## ZrAgCu4 (space group F-43m)
PBEsol results
remark: without LO-TO splitting
highest Γ-point phonon frequency: 333 cm⁻¹

## triclinic BaCu2TiO3Se (space group P1)
PBEsol results
bulk modulus: 51 GPa

## rhombohedral AlTe (space group R3m), at 3 GPa
MACE-MPA-0+D3(BJ) (machine-learned potential) results
cell volume per atom: 27.9 Å³/atom

## orthorhombic Li2HgSiSe2Te2 (space group Fmm2), [010], [100] shear strain component = +3.6%
PBEsol+D3(BJ) results
calculated E_gap: 0.69 eV

## Ge3Si (space group P3m1), +2% biaxial strain in the (0001) plane
N12-SX results
calculated minimum direct energy gap: 0.454 eV

## orthorhombic LuCoZn (space group Imma), with the lattice vectors of ScCoZn
PBEsol results
remark: without LO-TO splitting
highest Γ-point phonon frequency: 327 cm⁻¹

## orthorhombic Ca6PtAg (space group Amm2)
HSE06 results
bulk modulus: 24 GPa

## L21 ZrPd2Al, (001)-plane biaxial strain: +2%
MACE-MPA-0 (machine-learned potential) results
cell volume per atom: 17.0 Å³/atom

## Ba4Tl3InAs4 (space group Cm)
MACE-MPA-0+D3(BJ) (machine-learned potential) results
cell volume per atom: 33.0 Å³/atom

## tetragonal Fe5Ni (space group P4/mmm)
PBEsol results
remark: not the ground state
electronic density of states near the Fermi level (within about 0.2 eV): 0.937 states/eV per atom
spin polarization around the Fermi energy: 13.44 %
maximum site-projected spin moment: 2.359 Bohr magnetons

## tetragonal YHfAu4 (space group P4/mmm)
HSE06 results
remark: doubtful: it includes the strain energy of another functional's geometry
formation energy from the elements: -0.75 eV per atom

## Sr2TaNO3 (space group Cmcm), -2.4% biaxial strain in the (010) plane
PBEsol results
calculated minimum direct energy gap: 0.835 eV

## trigonal ordered Zn0.25Cd0.75Te (space group P3m1)
PBEsol results
elastic Debye temperature θ_D: 169.0 K

## tetragonal Mg6RhAg (space group I4/mmm)
PBEsol results
electronic density of states near the Fermi level (within about 0.2 eV): 0.338 states/eV per atom
G_VRH: 31.82 GPa
E_Hill: 79.88 GPa
elastic modulus C11: 105.0 GPa
elastic modulus C12: 26.75 GPa
elastic modulus C13: 43.64 GPa

## rhombohedral MoZrSnSe6 (space group R3)
BEEF-vdW results
formation energy from the elements: -0.61 eV per atom

## L12 TaRh3 (space group Pm-3m)
PBEsol+SOC results
remark: without LO-TO splitting
highest Γ-point phonon frequency: 229 cm⁻¹